Simulation summary

bare TiN(100) following iodine adsorption, 1.4 × 10¹⁴ cm⁻² I added, 0.71 nm² cell; r2SCAN+rVV10 (remark: from a provisional projection); mean ICOHP per I–Ti bond, added I with 1 Ti neighbours: -2.84 eV; ICOBI_avg (I–Ti) for added I with 1 I–Ti bonds: 0.62